GAM gives antimony substituting for tellurium in a sheet of Hf2S3Te (1 out of 6) (remark: doubtful: it includes the strain energy of another functional's geometry) a ΔE_sub of 1.19 eV.